DFT (LDA) predicts that Ca2TeCl2 in P-3m1 has a hole mass (harmonic mean over directions) of 0.562 m_e, a shear modulus (Hill average) of 20.84 GPa, a Young's modulus (Hill average) of 54.63 GPa, an elastic constant C11 of 69.29 GPa and an elastic constant C12 of 35.31 GPa. DFT (PBEsol) predicts that Rb2MnBr4 in Fmmm (uniaxial [001] strain of +2%, laterally clamped) has a hole mass (harmonic mean over directions) of 1.414 m_e, a largest spin moment on one atom of 4.185 μB, an energy relative to the unstrained cell of 1.126 meV/atom and a uniaxial stress, positive in tension of 0.624 GPa.